Simulation summary

HSE06 on r2SCAN+rVV10 geometries predicts that layered h-Al0.75Sc0.25N (constrained flat) with 12.5 cat.% Mg and charge-compensating nitrogen vacancies (4.17% of N sites) (fully relaxed, single Al30Sc12Mg6N46 SQS) (remark: not checked against measurements) has a valence band top measured from that of the wurtzite phase, using anion alignment of 0.93 eV and a conduction-band offset relative to the wurtzite phase, aligned at the anions of 0.09 eV.